Computed values

[r2SCAN + transition-state theory] H at an interstitial site in amorphous In-Zn oxide (In:Zn = 1:3 at. ratio), 153-atom sample no. 4 (remark: a learned potential made the glass; the activation energy is too high, to judge by measurements): log10 D (cm²/s) at 100 °C, q = +1 = -14.4, log10 D (cm²/s) at 200 °C, q = +1 = -11.6, log10 D (cm²/s) at 300 °C, q = +1 = -9.7, log10 D (cm²/s) at 400 °C, q = +1 = -8.5
[r2SCAN+rVV10] tBuNH2 adsorbed on hydroxylated monoclinic HfO2(-111), with 2.3 terminal OH and 2.3 bridging OH per nm², coverage 0.76 per nm², intact: net charge of the adsorbed species by Bader partitioning = 0.07 e, change in vacuum level on adsorption = -0.54 eV
[r2SCAN+rVV10] one aluminum atom on an unsupported 1T-PtS2 monolayer with two sulfur vacancies, one on each side, at the closest possible distance (remark: not checked against measurements; the empty opening is metastable; a trap on the path costs more to leave; leaving the opening costs more): penetration barrier through the sheet from the landing site = 0.58 eV
[DLPNO-CCSD(T)/CBS//B3LYP-D4 plus ωB97M-V/SMD solvation with no outer waters] conversion of [Pd(H2O)4]²⁺ to [Pd(C2H7NO)(H2O)2]²⁺ in water with uptake of one C2H7NO and loss of 2 H2O, ligand, in any protonation state: ethanolamine (remark: the same calculation in ωB97M-V/SMD missed its lab check; the method's mean absolute error on like measurements is 9.5 log units): binding constant expressed as log10 K at 25 °C = 19.2
[r2SCAN with HSE06 band edges] sinoite (Si2ON2), Sn_Si defect, in the growth that favours it most, with chemical potentials relative to the elements of 0 eV for Sn and -1.69 eV for Si (remark: not converged with the cell's size; not checked against measurements): formation energy at the VBM for charge state 0 = 2.96 eV, formation energy at the VBM for charge state -1 = 7.99 eV, formation energy at the VBM for charge state -2 = 12.45 eV, defect formation energy with EF halfway between the VBM and CBM = 2.96 eV
[r2SCAN-D4//ωB97X-D3(BJ)] gas-phase dissociative electron attachment e⁻ + MoCpCl(CO)2 → MoCp(CO)2 + Cl⁻ (remark: not checked against measurements; a ground state's spin is unsure): 0 K thermochemical threshold energy = 0.42 eV
[PBE0-D3(BJ)//ωB97X-D3(BJ)] gaseous GeOF2, name: difluorooxogermanium (remark: not checked against measurements): adiabatic ionization potential = 11.32 eV, vertical electron affinity = 1.15 eV, adiabatic electron affinity EA_ad = 2.53 eV, VDE (anion) = 3.71 eV
[optB88-vdW//rev-vdW-DF2] surface step Al(CH3)3Br* + ScBr2* → Al(CH3)2Br* + Sc(CH3)Br2* on the Al/Sc-terminated (111) face of Al3Sc (remark: this method puts whole depositions too far uphill; an adsorbate has partly split): ΔE of reaction with adsorbates at infinite separation = -0.61 eV
[PBEsol + defect scattering theory] Al5W (space group P6322, #182), W_Al defect, the 2d Al site (remark: not checked against measurements; only the initial slope, as a whole at.% may add far less): Tr(Δρ0)/(3c) (c → 0) = 73.4 μΩ cm per at.%
[rev-vdW-DF2 on r2SCAN+rVV10 geometries] one Br atom interacting with a free-standing 1H-WS2 monolayer containing one V_S on its top face, at the transition state for passing through (remark: bonds of the sheet break open): total magnetization = 1 Bohr magnetons
[r2SCAN ΔSCF] β-Si3N4 (space group P63/m, #176), O_N-V_N, charge 0, on the N site with 3 Si at 1.73 Å and the N site with 3 Si at 1.73 to 1.74 Å, atom: N with 3 Si at 1.71 to 1.72 Å, 3.1 Å from the defect (remark: such values missed their lab check): ΔEB(N 1s) relative to the same site in the perfect lattice = -0.56 eV, N 1s BE shift referenced to the mean over N sites in the pristine host = -0.46 eV, initial-state N 1s binding-energy shift with respect to the corresponding site in the pristine crystal = -0.50 eV, core-hole screening component of the nitrogen 1s XPS chemical shift vs. the same crystallographic site in the defect-free crystal = -0.06 eV
[HSE06-D3//r2SCAN+rVV10] amorphous SiO2 bearing 4.1 OH per nm², with adsorbed Mo(C6H6)2, coverage 0.69 per nm², intact (remark: the same calculation in r2SCAN+rVV10 missed its lab check; one small patch, and a learned potential made the glass; the surface is metastable, as it has a lower form): E_slab+ads − E_slab − E_ads,free = -1.13 eV
[B3LYP-D4/C-PCM] intermediate in the aqueous cleavage of the Si-H bond of Si(AsH2)(SiH3)(OH)-H (a cluster model of silicon with arsenic) by water, 3 further explicit waters, in pure water, associative path; at this point: adduct: distance between the central Si and the leaving H = 1.563 angstrom
[RPBE//rev-vdW-DF2] *HCOOH → *COOH + *H on Mo(110) predosed with fluorine to 7.1 atoms nm⁻², 1.12 nm² cell (remark: the layer rearranges into a higher form than its reference, and a lower one may exist; the barrier may be too high, as the path starts above the reactants' lowest state): reaction barrier measured from the adsorbed reactant = 0.41 eV
[r2SCAN+rVV10//rev-vdW-DF2] the reaction CH3N(CH3)CHCHN(CH3)CH3* → CH3N(CH2)CHCHN(CH3)CH3* + H* on Ni-terminated δ-Ni2Si(100) (axes b < a < c) (remark: the same calculation in rev-vdW-DF2 missed its lab check): reaction barrier measured from the adsorbed reactant = 0.78 eV, apparent activation energy relative to the gas-phase reactant = -1.95 eV
[DFT (r2SCAN)] Si-I, C_Si-Cl_i, charge +1, C1 symmetry, local vibrational mode: the 2nd highest of 3, mainly a stretch of Si-C: KE(defect C)/KE(mode) = 0.79, kinetic energy fraction of the mode localized on a Si neighbor at 2.01 Å from the defect C = 0.13, kinetic energy fraction of the mode localized on a Si neighbor at 2.03 Å from the defect C = 0.02, kinetic energy fraction of the mode localized on a Si neighbor at 2.04 Å from the defect C = 0.02, tilt of the defect C atom's oscillation direction away from ⟨111⟩ = 9 degrees
[DFT (r2SCAN)] amorphous oxide with a metal composition of In:Ga:Zn = 1:3:6, Zn atom (bonded to 4 O; 3.75 Å from the defect) at an O vacancy (charge +2; the missing O was bonded to 1 Ga and 3 Zn; nearest metals Zn at 2.1 Å, Ga at 2.3 Å, Zn at 2.5 Å, Zn at 2.6 Å and Zn at 3.1 Å) (remark: not checked against measurements; a learned potential made the glass; includes a lasting rearrangement of the glass; without the cell's charged background, about 0.2 eV higher per unit of positive charge; with the core hole its sign may differ): initial-state contribution to the Zn 1s binding energy shift from the average over Zn atoms in the defect-free film = 0.38 eV, Zn 1s binding energy shift in the initial-state approximation, relative to the same atom without the defect = -0.21 eV
[a mean-field microkinetic model on RPBE//rev-vdW-DF2 (worse than guessing on published processes)] thermal ALD of Ru on Ru(10-15) using RuCp2/O2/H2 cycles, doses: 10 Pa for 2 s then 100 Pa for 10 s then 100 Pa for 10 s, with 5 s purges (remark: this model missed its lab check; every site acts as a step edge in the model; the precursor already loosens a ligand as it lands; the model has no sink for the precursor's carbon, so any that stays limits growth): bottom of the ALD process temperature window, scan of 50–400 °C = 175 °C
[transition-state theory on rev-vdW-DF2//r2SCAN+rVV10] amorphous Al2O3 with 7.2 OH per nm², reaction Si(nPr)Cl3 → SiC3H7Cl2* + Cl* (Si(nPr)Cl3 = trichloro(propyl)silane), 1.11 nm² cell, gas at 10 Pa (remark: this method missed its lab check on sticking probabilities; includes a surface proton's move; one patch of a glass that a learned potential made; the slab has a lower form; with estimated vibrations): log10 of the surface reaction rate constant relative to the adsorbed state, k in s⁻¹, T = 250 °C = 9.3
[HSE06 on r2SCAN geometries] a-InGaZnO4 obtained at a quenching rate of 270 K ps⁻¹, O atom (bonded to 1 Ga and 2 Zn; 3.54 Å from the defect) at an O vacancy (charge 0; the missing O was bonded to 2 In and 1 Ga; nearest metals In at 1.7 Å, In at 1.8 Å, Ga at 2.4 Å, Ga at 3.5 Å and In at 3.7 Å) (remark: such values missed their lab check; a learned potential made the glass; includes a lasting rearrangement of the glass): NQCC C_Q for ¹⁷O = 5.67 MHz
[r2SCAN with HSE06 band edges] HfZrO4 (space group P-1, #2), S_O defect, an ordered alloy, on the 2i site with 1 Hf + 2 Zr + 1 O neighbours at a mean 2.20 Å (remark: such peaks were too low in GaN): luminescence peak if a centre of charge +2 captures an electron radiatively = 0.97 eV
[r2SCAN+rVV10] a 2-atom W cluster on TiN(111), with a full layer of NH in the places of the next N, lowest form found, unreacted with the surface (remark: this method missed its lab check; rests on an intact structure that is metastable against reacting with the surface; an idealized termination): energy gain per atom on clustering of isolated adatoms (positive if clustering is favourable) = 0.42 eV, detachment energy of one atom to an isolated adatom = 0.83 eV, energy per metal atom referenced to the bulk phase of the metal = 3.83 eV, mean adsorption energy per atom relative to free atoms (positive = exothermic) = 4.52 eV
[r2SCAN+rVV10//rev-vdW-DF2] CH3NCH2* → CH3NCH* + H* on Ir(111) (remark: not checked against measurements): ΔE of reaction with adsorbates at infinite separation = -0.31 eV
[scalar-relativistic PBE0] an isolated pair of neutral Ne and Cl atoms, lowest electronic state found, relative to the separate atoms (remark: not checked against measurements): interaction energy at a separation of 2.6 Å = 0.063 eV, interaction energy at a separation of 2.8 Å = 0.020 eV